Simulation summary

Au2Cu3(0001) surface in R-3m, 14.3-Å-thick slab | WC (remark: doubtful: it includes the strain energy of another functional's geometry) | specific surface energy: 1.39 J m-2; vs measured: Cu0.6Au0.4 (alloy): mean surface energy = 0.93 J/m² (1123 K)
V3Mo2Rh(110) surface in P4/mmm, 8.6-Å-thick slab | HSE12 (remark: doubtful: it includes the strain energy of another functional's geometry) | specific surface energy: 2.96 J m-2